Simulation summary

DFT (PBE) run on Si3Ge2C (Pm) finished: density of states within about 0.4 eV of the Fermi level = 0.126 states/eV per atom, energy of mixing from SiGe and SiC in the Pm structure = 143.5 meV/atom